* Ba3Ag2Zn4 in No. 12: DFT-r2SCAN Ag-site V_zz 10.7 ×10²¹ V/m², EFG asymmetry parameter η at the Ag site 0.02